First-principles data

| Crystal | Space group | System | Theory | Remark | Result |
|---|---|---|---|---|---|
| MoSeS | P-3m1 | - | HSE06 + spin-orbit coupling | - | a-axis Seebeck coefficient αa (undoped, T = 600 K) -102 uV/K |
| Mn4FeZnN2 | P-6m2 | - | r²SCAN + spin-orbit coupling | - | MAE/V -0.43 MJ/m³; magnetic anisotropy energy (MAE) -0.048 meV per magnetic atom |
| CCoRh2Sc | P4/mmm | - | r2SCAN | - | Weiss constant θ 67 K |
| Bi2MnO6Ti | R3 | - | r²SCAN+U | - | rms displacement of Bi along c at 298 K 0.083 Å; root mean square atomic displacement (Bi, ⊥ c, 298 K) 0.098 Å; rms displacement of Mn along c at 298 K 0.088 Å; root mean square atomic displacement (Mn, ⊥ c, 298 K) 0.091 Å; rms displacement of Ti along c at 298 K 0.078 Å; root mean square atomic displacement (Ti, ⊥ c, 298 K) 0.081 Å |
| IrP2RhSr | P3221 | - | r2SCAN | - | principal component of the electric field gradient at the iridium site 15.2 ×10²¹ V/m²; asymmetry parameter of the electric field gradient at Ir 0.51; absolute value of eQV_zz/h at the iridium nucleus 300 MHz; max. NQR freq. (Ir) 157 MHz |
| 2H-MoS2 | P63/mmc | Pb on Mo's site | r²SCAN+rVV10 with HSE06 band edges | - | transition level ε(-1/-2) measured from the VBM 0.95 eV; transition level ε(-1/-2) measured down from the CBM 0.52 eV |
| CuCr4RhSe8 | F-43m | - | r2SCAN | - | density of states at the Fermi level 0.29 per eV per atom; Sommerfeld constant without mass enhancement 9.4 mJ/(mol K²) |
| AlAuSe2 | P21/m | - | r²SCAN+rVV10 | - | principal component of the electric field gradient at the gold site 35.6 ×10²¹ V/m²; asymmetry parameter of the electric field gradient at Au 0.04; absolute value of eQV_zz/h at the gold nucleus 471 MHz; max. NQR freq. (Au) 235 MHz |
| Ba2NiRuSi2 | P-4m2 | - | r²SCAN+rVV10 | - | principal component of the electric field gradient at the barium site -8.27 ×10²¹ V/m²; asymmetry parameter of the electric field gradient at Ba 0.12; absolute value of eQV_zz/h at the barium nucleus 47.2 MHz; max. NQR freq. (Ba) 23.7 MHz; principal component of the electric field gradient at the nickel site -0.69 ×10²¹ V/m² |
| Ba6Sc2Al4O15 | P2/c | Al on Sc's site, in the growth that favours it most | r²SCAN with HSE06 band edges | - | formation energy at the VBM for charge state +1 -0.17 eV; formation energy at the VBM for charge state 0 0.95 eV |
| Ga4Ir3Pd | P4/mmm | - | r2SCAN | - | principal component of the electric field gradient at the palladium site 0.07 ×10²¹ V/m²; asymmetry parameter of the electric field gradient at Pd 0.00; absolute value of eQV_zz/h at the palladium nucleus 1.12 MHz; max. NQR freq. (Pd) 0.335 MHz |
| Ni3Pt4Ga2 | C2/m | - | r²SCAN + spin-orbit coupling | - | upper limit of the energy product 9 kJ/m³ |
| Cr2S4Y | Imma | - | r2SCAN | - | Néel temperature TN 47 K; TMF 106 K |
| Tl/Cd2SeTe(001) interface | - | - | r2SCAN | - | interface energy 0.06 J/m2 |
| KIrPtGe2 | I-4m2 | 193Ir Mössbauer spectrum | r2SCAN | - | Mössbauer quadrupole splitting of iridium 1.97 mm/s; principal component of the electric field gradient at the iridium site 12.8 ×10²¹ V/m²; asymmetry parameter of the electric field gradient at Ir 0.00 |
| Ir2MoV | P4/mmm | - | r2SCAN | - | principal component of the electric field gradient at the iridium site 5.10 ×10²¹ V/m²; asymmetry parameter of the electric field gradient at Ir 0.62 |
| 6H-CdI2 | P3m1 | electrons | r²SCAN + spin-orbit coupling | - | maximum S²σ/τ at 300 K 9.4 ×10¹⁰ W/(m K² s); maximum S²σ/τ at 600 K 26 ×10¹⁰ W/(m K² s); maximum S²σ/τ at 900 K 46 ×10¹⁰ W/(m K² s) |
| MnP2S6 | C2 | - | r²SCAN+rVV10 | - | per-axis rms displacement of Mn atoms from equilibrium at 0 K 0.043 Å; per-axis rms displacement of P atoms from equilibrium at 0 K 0.047 Å; per-axis rms displacement of S atoms from equilibrium at 0 K 0.055 Å |
| HfP2Se6 | R3 | - | r²SCAN+rVV10 | - | per-axis rms displacement of Hf atoms from equilibrium at 298 K 0.106 Å; per-axis rms displacement of P atoms from equilibrium at 298 K 0.102 Å; per-axis rms displacement of Se atoms from equilibrium at 298 K 0.120 Å |
| Fe2Sc3Zr2 | C2/m | - | r2SCAN | - | Weiss constant θ 155 K; minimum spin-wave velocity 18 km/s |
| AuBa2Pd6Si | C2/m | 197Au Mössbauer spectrum | r2SCAN | - | Mössbauer quadrupole splitting of gold -3.99 mm/s; principal component of the electric field gradient at the gold site -37.3 ×10²¹ V/m²; asymmetry parameter of the electric field gradient at Au 0.25 |
| Al3C3Lu | P63/mmc | holes | HSE06 + spin-orbit coupling | - | maximum S²σ/τ at 600 K 15 ×10¹⁰ W/(m K² s); maximum S²σ/τ at 900 K 29 ×10¹⁰ W/(m K² s) |
| Pd(111) on TaN-ended Ta2N(10−11) (ε-Fe2N structure) | - | - | r²SCAN+rVV10 | this method failed its lab check | Young's contact angle 8 ° |
| AcCoIrO6 | P312 | - | r²SCAN + spin-orbit coupling | may be wrong, to judge by measurements | MAE/V 29.9 MJ/m³; magnetic anisotropy energy (MAE) 22 meV per magnetic atom |